compound  symmetry  system  method  remark  result  measured
1T-hafnium(IV) sulfide  -  2D form, 1 monolayer  GGA-PBEsol  -  calculated lowest direct band-gap energy E_dir 1.891 eV  -
tungsten(IV) sulfide (WS2)  -  P atom occupying a S lattice site in a sheet, 1 in every 24 substituted  GGA-PBE  doubtful  net magnetic moment of the simulation cell (spin only) 0.380 μ_B; maximum spin magnetic moment on a single atom 0.028 μ_B  -
copper monoiodide (CuI)  #156  2D form, 1 monolayer  LDA  -  hole conductivity effective mass (directional harmonic mean) 0.593 m₀  -
WMoCuAl5  P4/mmm  Ge substituting for Al (next to 6 Al, 2 Cu, 2 Mo and 2 W), 5% Ge  GGA-PBE  -  electronic density of states near the Fermi level (within about 0.4 eV) 0.205 states/eV per atom  -
AgAl5  C2/m  (100) surface, 7.0 Å film  WC  doubtful: it includes the strain energy of another functional's geometry  surface energy σ 0.96 J/m²  -
IrCoNiSi6  #107  -  SevenNet-l3i5 (machine-learned potential)  -  formation energy per atom -0.48 eV atom⁻¹  -
yttrium sesquioxide (Y2O3)  #167  (0001) face, film 10.0 angstroms in thickness  GGA-PBEsol  -  calculated electronic band gap 2.46 eV  bulk Y2O3 (cubic, Ia-3): band gap 5.6 eV
ZrTi7N4  Amm2  (010) surface, 7.0 Å film  GGA-PBE  -  average nearest-neighbor distance 2.045 Å; slab thickness between the outermost nuclei 6.044 Å; shortest nearest-neighbor distance 1.984 Å  -
ordered RuGa0.5Al0.5  #123  -  GGA-PBEsol  -  K_0 226 GPa  -
Pb3C2Ge  #156  -  PBE+D3  -  electronic density of states near the Fermi level (within about 0.4 eV) 0.255 states/eV per atom  -
(11-20) ordered CdSe0.5Te0.5 surface  #160  film 6.8 angstroms in thickness  optB88-vdW  -  VBM depth below vacuum 5.52 eV  -
WMo2ReSe8  #25  neutral Re-on-Mo antisite (site 1 of 2), 24-atom simulation cell, with respect to the elemental phases  PBE+D3(BJ)  -  formation energy E_f 1.64 eV  -